DFT-r2SCAN gives ZrNi₅B₂ [#71] a magnetic moment of 0.0 μB per atom. DFT-HSE06 gives NaAlTe₂ [#140] a theoretical direct band gap of 2.06 eV and a theoretical band gap with SOC of 1.96 eV.